Computed values

Q: What does r2SCAN give for the (100) ZrMo₄ surface (No. 87) (3.6-Å-thick slab)?
A: The γ_surf is 2.77 J/m2.

Task: estimate the HSE06 result for the (100) surface of Mg5Se4Te (I-4m2) (8.6 Å film).
Answer: γ_surf 0.43 J/m2